First-principles data

## polar orthorhombic (Pca21) ZrO2 with Lu on 12.5% of the cation sites and Ta on 12.5% of the cation sites, stress-free, one quasi-random Zr24Lu4Ta4O64 cell, uniform polarization reversal with oxygen crossing the cation planes, through Pbcm
r²SCAN+rVV10 results
volume per cation site (at the transition state): 33.10 Å³
calculated band gap (at the transition state): 3.96 eV

## Si(GeH3)2(SiH3)-H + HF (Si-H cleavage in water, SiGe cluster model), 3 further explicit waters, etchant at 1 mol/L, associative path
ωB97M-V/SMD//B3LYP-D4 results
remark: this method missed its lab check
Gibbs energy of the reactant complex relative to the separated reactants (25 °C): 26.2 kJ/mol
Gibbs energy of the intermediate relative to the separated reactants (adduct, 25 °C): 84.3 kJ/mol
Gibbs energy of the second transition state relative to the separated reactants (Si-H breaks and H transfer, 25 °C): 89.5 kJ/mol
Gibbs energy of the product complex relative to the separated reactants (25 °C): -28.9 kJ/mol

## intrinsic-type stacking fault lying on (111) in substitutionally disordered ZB-Al0.5In0.5As, without segregation
r2SCAN results
expansion normal to the fault: 0.024 Å

## cyclo[CH(SiCl)CHCHCHCH]* → cyclo[CH(Si)CHCHCHCH]* + Cl* on the Si-terminated (110) surface of Mo3Si
harmonic transition-state theory on RPBE//rev-vdW-DF2 results
log10 of the forward rate constant in s⁻¹ (200 °C): 11.4
log10 of the forward rate constant in s⁻¹ (300 °C): 11.9
log10 of the forward rate constant in s⁻¹ (400 °C): 12.3
log10 of the backward rate constant in s⁻¹ (300 °C, per site at unit coverages): 10.0

## solid NiF2 (space group P42/mnm), etch reaction NiF2(s) + 2 CH4(g) → Ni(CH3)2(g) + 2 HF(g)
r²SCAN+rVV10 results
remark: another spin state is close in energy
overall reaction energy per atom removed: 6.04 eV

## TaN (space group P-6m2), Ag migration by the interstitial mechanism
PBEsol on r²SCAN geometries results
remark: not checked against measurements; a lower, disordered structure isn't counted
migration barrier (within the (001) plane): 1.79 eV
upper bound on the migration barrier (in all three dimensions): 4.05 eV
solution energy at the highest saddle (against bulk Ag): 15.93 eV
energy of the true interstitial above the lowest form, where it takes a host atom's site: 0.32 eV
migration barrier as a true interstitial, never resting on a host atom's site: 2.68 eV

## gaseous TeO2F2⁺, doublet, cation of: difluorodioxotellurium
ωB97X-D3(BJ) results
highest Hirshfeld spin population on one O atom: 0.94
Hirshfeld spin population on each F atom: 0.00

## AlSb (space group F-43m), interstitial Ti
DD-RSH-CAM results
remark: a lower state may be missing; spin-orbit coupling matters here, and is left out; a less sure level; less sure for a partly filled d or f shell; this method missed its lab check
transition level above valence band (+2/+1): 0.45 eV
transition level below conduction band (+2/+1): 1.34 eV

## Si-F hydrolysis of Si(OSiH3)(OH)2-F (fluorinated SiO2 cluster model, aqueous, HF-assisted), 3 further explicit waters, etchant at 1 mol/L, associative path
LC-ωPBE-D3(BJ)/SMD//B3LYP-D4 results
remark: this method missed its lab check
Gibbs energy of the reactant complex relative to the separated reactants (25 °C): 18.3 kJ/mol
Gibbs energy of the first transition state relative to the separated reactants (Si-O forms and H transfer, 25 °C): 65.9 kJ/mol
Gibbs energy of the intermediate relative to the separated reactants (adduct, 25 °C): 53.4 kJ/mol
Gibbs energy of the second transition state relative to the separated reactants (Si-F breaks and H transfer, 25 °C): 76.5 kJ/mol
Gibbs energy of the product complex relative to the separated reactants (25 °C): 40.3 kJ/mol

## SiO2 (space group P3121), α-quartz structure, in tension along [10-1-1], other stresses relaxed
r2SCAN results
remark: the indices depend on the axes' setting, which may be turned 180° about c from the usual one
strain energy (at 1% tensile strain): 0.5 meV/atom
strain energy (at 2.5% tensile strain): 3.1 meV/atom
strain energy (at 3.8% tensile strain): 6.9 meV/atom
strain energy (at 4.4% tensile strain): 9.3 meV/atom
strain energy (at 4.7% tensile strain): 10.5 meV/atom

## one Pd atom on free-standing monolayer 1H-WSe2 with a vacancy of one W and three of its Se neighbours (cut from the upper face), at its deepest site
r²SCAN+rVV10 results
height above the sheet's mid-plane: -0.45 Å
Bader charge of Pd: -0.10 e
Hirshfeld moment of Pd: 0.00 μB
net spin moment: 0 μB
shortest Pd-Se distance: 2.43 Å
shortest Pd-W distance: 2.95 Å

## bixbyite In2O3, vanadium substituting for In, on the In site with 6 O neighbours at a mean 2.19 Å, net spin 0 μB at charge +2 and 1 μB at charge +1
HSE06 + one-dimensional multiphonon theory results
remark: other routes probably dominate; such values missed their lab check badly, and real capture can be far faster
direct multiphonon capture cross-section at 300 K (electron capture at charge +2): 6.5e-17 cm²
direct multiphonon capture cross-section at 150 K (electron capture at charge +2): 1.5e-16 cm²
direct multiphonon capture cross-section at 450 K (electron capture at charge +2): 3.8e-17 cm²
direct multiphonon capture coefficient at 300 K (electron capture at charge +2): 1.6e-09 cm³/s
activation energy of the capture cross-section near 300 K (electron capture at charge +2): -0.03 eV